DFT results

| compound | symmetry | functional | remark | ΔH_f [eV atom⁻¹] |
|---|---|---|---|---|
| Zr2FeAs2 | P63/mmc | SevenNet-l3i5 (machine-learned potential) | doubtful: it relaxed to a cell whose proportions differ from the given one's by over 8% | -0.88 |
| Cd4As3P5 | P1 | PBEsol | - | -0.07 |